First-principles data

r2SCAN gives a Zn atom (bonded to 4 O; 2.75 Å from the defect) at an O vacancy (charge +2; the missing O was bonded to 1 Ga and 3 Zn; nearest metals Ga at 2.0 Å, Zn at 2.1 Å, Zn at 2.7 Å, Zn at 2.8 Å and Ga at 3.4 Å) in non-crystalline In–Ga–Zn oxide with [In]:[Ga]:[Zn] = 1:3:6 (remark: not checked against measurements; a learned potential made the glass; without the cell's charged background, about 0.2 eV higher per unit of positive charge; with the core hole its sign may differ) a ΔEB(Zn 1s, initial state) with respect to the pristine-film Zn average of 0.26 eV and an initial-state zinc 1s core-electron binding energy minus that of the same atom without the defect of 0.27 eV.
r2SCAN predicts that a Zn atom (bonded to 4 O; 2.54 Å from the defect) at interstitial H (charge +1; as a hydroxyl; nearest metals Zn at 2.3 Å, Zn at 2.4 Å, Zn at 2.5 Å, Zn at 2.5 Å and Zn at 2.8 Å) in amorphous In-Zn oxide (In:Zn = 1:5) (remark: not checked against measurements; a learned potential made the glass; without the cell's charged background, about 0.2 eV higher per unit of positive charge; with the core hole its sign may differ) has a ΔEB(Zn 1s, initial state) with respect to the pristine-film Zn average of 0.20 eV and an initial-state zinc 1s core-electron binding energy minus that of the same atom without the defect of 0.23 eV.
r2SCAN gives a Zn atom (bonded to 4 O; 2.82 Å from the defect) at interstitial H (charge -1; as a hydroxyl; nearest metals Ga at 2.4 Å, Zn at 2.5 Å, Ga at 2.7 Å, Zn at 2.8 Å and Ga at 2.9 Å) in amorphous gallium zinc oxide with an atomic Ga:Zn ratio of 2:1 (remark: not checked against measurements; a learned potential made the glass; metals trap two of the electrons; includes a lasting rearrangement of the glass; without the cell's charged background, about 0.2 eV higher per unit of positive charge; with the core hole its sign may differ) a ΔEB(Zn 1s, initial state) with respect to the pristine-film Zn average of 0.19 eV and an initial-state zinc 1s core-electron binding energy minus that of the same atom without the defect of 0.34 eV.
r2SCAN predicts that a Zn atom (bonded to 4 O; 2.44 Å from the defect) at interstitial H (charge -1; as a hydroxyl; nearest metals Zn at 2.2 Å, Zn at 2.4 Å, Zn at 2.4 Å, Zn at 2.4 Å and Zn at 2.8 Å) in amorphous gallium zinc oxide with an atomic Ga:Zn ratio of 1:5 (remark: not checked against measurements; a learned potential made the glass; it may ionize in a larger cell; metals trap two of the electrons, and in HSE06 such forms are almost never as stable as charge +1; includes a lasting rearrangement of the glass; without the cell's charged background, about 0.2 eV higher per unit of positive charge; with the core hole its sign may differ) has a ΔEB(Zn 1s, initial state) with respect to the pristine-film Zn average of -0.12 eV and an initial-state zinc 1s core-electron binding energy minus that of the same atom without the defect of 0.12 eV.
r2SCAN gives a Zn atom (bonded to 4 O; 3.60 Å from the defect) at interstitial H (charge +1; as a hydroxyl; nearest metals Zn at 2.4 Å, Zn at 2.4 Å, Zn at 2.5 Å, Zn at 2.7 Å and In at 2.7 Å) in non-crystalline In–Ga–Zn oxide with [In]:[Ga]:[Zn] = 1:1:4 (remark: not checked against measurements; a learned potential made the glass; without the cell's charged background, about 0.2 eV higher per unit of positive charge; with the core hole its sign may differ) a ΔEB(Zn 1s, initial state) with respect to the pristine-film Zn average of -0.08 eV and an initial-state zinc 1s core-electron binding energy minus that of the same atom without the defect of -0.01 eV.
r2SCAN predicts that a Zn atom (bonded to 4 O; 2.63 Å from the defect) at interstitial H (charge +1; as a hydroxyl; nearest metals Zn at 2.5 Å, Zn at 2.6 Å, Zn at 2.6 Å, Zn at 2.7 Å and Zn at 2.9 Å) in amorphous In-Zn oxide (In:Zn = 1:2) (remark: not checked against measurements; a learned potential made the glass; without the cell's charged background, about 0.2 eV higher per unit of positive charge; with the core hole its sign may differ) has a ΔEB(Zn 1s, initial state) with respect to the pristine-film Zn average of 0.19 eV and an initial-state zinc 1s core-electron binding energy minus that of the same atom without the defect of 0.17 eV.